| compound | symmetry | functional | remark | magnetic moment [μ_B/atom] |
|---|---|---|---|---|
| Cs3O3SeV | #161 | r2SCAN+rVV10 | - | 0.0 |
| niobium nickel rhodium boride Nb3Ni2Rh4B6 | #1 | r2SCAN | - | 0.0 |
| BaGaGeH | #156 | r2SCAN | - | 0.0 |
| uranium iron boride UFe2B2 | #139 | r2SCAN | - | 0.3 |
| silver sulfide AgS2 | #205 | PBEsol | - | 0.0 |
| intermetallic NaCa2 | #164 | r2SCAN | - | 0.0 |
| cesium silver telluride CsAg3Te2 | #12 | r2SCAN+rVV10 | - | 0.0 |
| Ba2H2Te | #139 | r2SCAN+rVV10 | - | 0.0 |
| AlB2-type YB2 | P6/mmm | PBEsol | - | 0.0 |
| thallium telluride TlTe | #225 | r2SCAN+rVV10 | - | 0.0 |
| BiZnF6 | R-3 | r2SCAN+rVV10 | - | 0.0 |
| F8I2Pb5 | #160 | r2SCAN+rVV10 | - | 0.0 |
| intermetallic HoIn | #221 | r2SCAN | 4f moments left out | 0.0 |
| zinc beryllium telluride Zn2BeTe3 | #9 | HSE06 | - | 0.0 |
| ordered Sn0.5Ge0.5P2 | #62 | r2SCANh | - | 0.0 |
| potassium lead sulfide K2Pb2S3 | #15 | r2SCAN | - | 0.0 |
| bismuth nickel iron oxide Bi7Ni2Fe3O18 | #143 | r2SCAN+U | - | 0.0 |
| lanthanum technetium nitride LaTcN3 | #221 | r2SCAN+rVV10 | the magnetic order is undecided | 0.0 |
| FOSc | #59 | r2SCAN+D4 | - | 0.0 |
| intermetallic ScCu4Sn | #216 | r2SCAN | - | 0.0 |
| lithium beryllium silicide Li6BeSi2 | #187 | r2SCAN | - | 0.0 |
| B3BiS6 | #9 | r2SCAN+rVV10 | - | 0.0 |
| PdSeSi | #29 | r2SCAN+rVV10 | - | 0.0 |
| FLuO3Se | #11 | r2SCAN+rVV10 | - | 0.0 |
| CuTe2Cl | P21/c | r2SCAN+rVV10 | - | 0.0 |
| strontium titanium chloride SrTiCl6 | #148 | r2SCAN+rVV10 | - | 0.0 |
| intermetallic Y2PtAg | #26 | r2SCAN | - | 0.0 |
| KLiMoO4 | P1 | r2SCAN | - | 0.0 |
| KPbLaF6 | P-6 | r2SCAN+rVV10 | - | 0.0 |
| LiAgBr2 | I-42d | r2SCAN+rVV10 | - | 0.0 |
| intermetallic Pt5GaBi | #123 | r2SCAN | - | 0.0 |
| MgCdIn4Se8 | F-43m | r2SCAN | - | 0.0 |